First-principles data

When MnPtSb in F-43m is calculated with r2SCAN meta-GGA, the average atomic basin volume of manganese from Bader analysis is 12.9 Å^3, the average atomic basin volume of platinum from Bader analysis is 23.9 Å^3 and the average atomic basin volume of antimony from Bader analysis is 23.1 Å^3. We ran r2SCAN meta-GGA on Rb3Al2H9 in P63/mmc and found that its average atomic basin volume of rubidium from Bader analysis is 27.9 Å^3, its average atomic basin volume of aluminum from Bader analysis is 4.6 Å^3 and its average atomic basin volume of hydrogen from Bader analysis is 13.9 Å^3. We ran r2SCAN+rVV10 on AuBr$_{8}$CsHg$_{2}$ in P$\bar{1}$ and found that its average atomic basin volume of cesium from Bader analysis is 40.8 Å^3, its average atomic basin volume of mercury from Bader analysis is 25.9 Å^3, its average atomic basin volume of gold from Bader analysis is 20.2 Å^3 and its average atomic basin volume of bromine from Bader analysis is 36.8 Å^3. When RhPd3Zn4 in Pmmm is calculated with r2SCAN meta-GGA, the average atomic basin volume of rhodium from Bader analysis is 16.7 Å^3, the average atomic basin volume of palladium from Bader analysis is 16.5 Å^3 and the average atomic basin volume of zinc from Bader analysis is 10.9 Å^3. When La4Mg3In in R-3m is calculated with r2SCAN meta-GGA, the average atomic basin volume of lanthanum from Bader analysis is 30.8 Å^3, the average atomic basin volume of magnesium from Bader analysis is 28.4 Å^3 and the average atomic basin volume of indium from Bader analysis is 41.5 Å^3. When LaZn$_{3}$ in R$\bar{3}$m is calculated with r2SCAN meta-GGA, the average atomic basin volume of lanthanum from Bader analysis is 23.2 Å^3 and the average atomic basin volume of zinc from Bader analysis is 18.2 Å^3. We ran r2SCAN meta-GGA on L12 CrPt$_{3}$ and found that its average atomic basin volume of chromium from Bader analysis is 9.5 Å^3 and its average atomic basin volume of platinum from Bader analysis is 16.6 Å^3. We ran r2SCAN+rVV10 on BeI$_{4}$InK in P2$_{1}$/m and found that its average atomic basin volume of potassium from Bader analysis is 22.4 Å^3, its average atomic basin volume of beryllium from Bader analysis is 2.7 Å^3, its average atomic basin volume of indium from Bader analysis is 33.1 Å^3 and its average atomic basin volume of iodine from Bader analysis is 49.9 Å^3. We ran r2SCAN+rVV10 on C$_{6}$H$_{5}$Cl$_{3}$Se in P$\bar{1}$ and found that its average atomic basin volume of carbon from Bader analysis is 11.0 Å^3, its average atomic basin volume of hydrogen from Bader analysis is 6.2 Å^3, its average atomic basin volume of selenium from Bader analysis is 16.6 Å^3 and its average atomic basin volume of chlorine from Bader analysis is 29.3 Å^3. We ran r2SCAN+rVV10 on Nb$_{2}$S$_{2}$TaTe$_{4}$ in P3m1 and found that its average atomic basin volume of tantalum from Bader analysis is 13.8 Å^3, its average atomic basin volume of niobium from Bader analysis is 15.4 Å^3, its average atomic basin volume of tellurium from Bader analysis is 32.3 Å^3 and its average atomic basin volume of sulfur from Bader analysis is 27.1 Å^3. When TlSrSeCl in R3m is calculated with r2SCAN+rVV10, the average atomic basin volume of thallium from Bader analysis is 35.8 Å^3, the average atomic basin volume of strontium from Bader analysis is 19.1 Å^3, the average atomic basin volume of selenium from Bader analysis is 37.1 Å^3 and the average atomic basin volume of chlorine from Bader analysis is 35.6 Å^3. When NiS in P4$_{2}$/mnm is calculated with r2SCAN meta-GGA, the average atomic basin volume of nickel from Bader analysis is 11.7 Å^3 and the average atomic basin volume of sulfur from Bader analysis is 20.3 Å^3. We ran r2SCAN meta-GGA on BeCaO$_{5}$Te in C2/c and found that its average atomic basin volume of calcium from Bader analysis is 11.8 Å^3, its average atomic basin volume of beryllium from Bader analysis is 1.5 Å^3, its average atomic basin volume of tellurium from Bader analysis is 8.2 Å^3 and its average atomic basin volume of oxygen from Bader analysis is 13.9 Å^3. When AgBa$_{2}$In$_{3}$Pd$_{4}$ in P$\bar{4}$m2 is calculated with r2SCAN meta-GGA, the average atomic basin volume of barium from Bader analysis is 26.8 Å^3, the average atomic basin volume of palladium from Bader analysis is 24.9 Å^3, the average atomic basin volume of silver from Bader analysis is 22.7 Å^3 and the average atomic basin volume of indium from Bader analysis is 22.6 Å^3. We ran r2SCAN meta-GGA on AuCTaTi in R3m and found that its average atomic basin volume of titanium from Bader analysis is 9.7 Å^3, its average atomic basin volume of tantalum from Bader analysis is 12.8 Å^3, its average atomic basin volume of gold from Bader analysis is 22.8 Å^3 and its average atomic basin volume of carbon from Bader analysis is 11.9 Å^3. When Au$_{6}$Ga$_{2}$Mn in C2/c is calculated with r2SCAN meta-GGA, the average atomic basin volume of manganese from Bader analysis is 11.4 Å^3, the average atomic basin volume of gold from Bader analysis is 20.2 Å^3 and the average atomic basin volume of gallium from Bader analysis is 12.7 Å^3. When AuSn$_{2}$ in R$\bar{3}$m is calculated with r2SCAN meta-GGA, the average atomic basin volume of gold from Bader analysis is 25.5 Å^3 and the average atomic basin volume of tin from Bader analysis is 24.9 Å^3. We ran r2SCAN meta-GGA on AsCCuLi$_{2}$O$_{7}$ in P2$_{1}$/m and found that its average atomic basin volume of lithium from Bader analysis is 3.5 Å^3, its average atomic basin volume of copper from Bader analysis is 8.6 Å^3, its average atomic basin volume of carbon from Bader analysis is 3.3 Å^3, its average atomic basin volume of arsenic from Bader analysis is 7.6 Å^3 and its average atomic basin volume of oxygen from Bader analysis is 15.6 Å^3. When S$_{5}$SiY$_{5}$ in C2/m is calculated with r2SCAN meta-GGA, the average atomic basin volume of yttrium from Bader analysis is 15.1 Å^3, the average atomic basin volume of silicon from Bader analysis is 32.6 Å^3 and the average atomic basin volume of sulfur from Bader analysis is 30.9 Å^3. We ran r2SCAN meta-GGA on Cu5Sb in Cmmm and found that its average atomic basin volume of copper from Bader analysis is 12.2 Å^3 and its average atomic basin volume of antimony from Bader analysis is 19.2 Å^3. When weberite F$_{7}$GaNa$_{2}$Ni is calculated with r2SCAN+U, the average atomic basin volume of sodium from Bader analysis is 8.9 Å^3, the average atomic basin volume of nickel from Bader analysis is 8.6 Å^3, the average atomic basin volume of gallium from Bader analysis is 6.5 Å^3 and the average atomic basin volume of fluorine from Bader analysis is 14.5 Å^3. When B$_{2}$Ca$_{3}$N$_{4}$ in Immm is calculated with r2SCAN meta-GGA, the average atomic basin volume of calcium from Bader analysis is 12.7 Å^3, the average atomic basin volume of boron from Bader analysis is 3.4 Å^3 and the average atomic basin volume of nitrogen from Bader analysis is 19.4 Å^3. When C$_{12}$H$_{42}$Cl$_{14}$N$_{6}$Pb in P$\bar{1}$ is calculated with r2SCAN+rVV10, the average atomic basin volume of nitrogen from Bader analysis is 12.4 Å^3, the average atomic basin volume of hydrogen from Bader analysis is 4.6 Å^3, the average atomic basin volume of lead from Bader analysis is 23.5 Å^3, the average atomic basin volume of carbon from Bader analysis is 8.3 Å^3 and the average atomic basin volume of chlorine from Bader analysis is 31.7 Å^3. We ran r2SCAN meta-GGA on PdAu8In2 in C2/m and found that its average atomic basin volume of palladium from Bader analysis is 15.8 Å^3, its average atomic basin volume of gold from Bader analysis is 18.9 Å^3 and its average atomic basin volume of indium from Bader analysis is 15.7 Å^3. We ran r2SCAN meta-GGA on Ag$_{2}$SbY$_{5}$ in I4/mcm and found that its average atomic basin volume of yttrium from Bader analysis is 19.8 Å^3, its average atomic basin volume of silver from Bader analysis is 34.4 Å^3 and its average atomic basin volume of antimony from Bader analysis is 44.1 Å^3. When Ca$_{3}$Cd$_{3}$O$_{8}$Pd in R$\bar{3}$m is calculated with r2SCAN meta-GGA, the average atomic basin volume of calcium from Bader analysis is 11.5 Å^3, the average atomic basin volume of cadmium from Bader analysis is 15.1 Å^3, the average atomic basin volume of palladium from Bader analysis is 11.1 Å^3 and the average atomic basin volume of oxygen from Bader analysis is 14.1 Å^3. When Li$_{3}$CmI$_{6}$ in C2 is calculated with r2SCAN+rVV10, the average atomic basin volume of lithium from Bader analysis is 4.3 Å^3, the mean Bader volume per curium atom is 21.2 Å^3 and the average atomic basin volume of iodine from Bader analysis is 49.8 Å^3. When NiPt in Pmmm is calculated with r2SCAN meta-GGA, the average atomic basin volume of nickel from Bader analysis is 10.3 Å^3 and the average atomic basin volume of platinum from Bader analysis is 16.1 Å^3. When Ga$_{2}$H$_{2}$Yb in P$\bar{3}$m1 is calculated with r2SCAN meta-GGA, the average atomic basin volume of ytterbium from Bader analysis is 16.2 Å^3, the average atomic basin volume of gallium from Bader analysis is 18.6 Å^3 and the average atomic basin volume of hydrogen from Bader analysis is 7.0 Å^3. When AgCCa$_{3}$ in P$\bar{1}$ is calculated with r2SCAN meta-GGA, the average atomic basin volume of calcium from Bader analysis is 22.9 Å^3, the average atomic basin volume of silver from Bader analysis is 50.2 Å^3 and the average atomic basin volume of carbon from Bader analysis is 19.9 Å^3. When MgSb2Se4 in C2/m is calculated with r2SCAN+rVV10, the average atomic basin volume of magnesium from Bader analysis is 6.1 Å^3, the average atomic basin volume of antimony from Bader analysis is 24.8 Å^3 and the average atomic basin volume of selenium from Bader analysis is 34.9 Å^3. We ran r2SCAN meta-GGA on Ag$_{5}$La$_{6}$Sc in Cmmm and found that its average atomic basin volume of lanthanum from Bader analysis is 26.2 Å^3, its average atomic basin volume of scandium from Bader analysis is 21.4 Å^3 and its average atomic basin volume of silver from Bader analysis is 32.0 Å^3.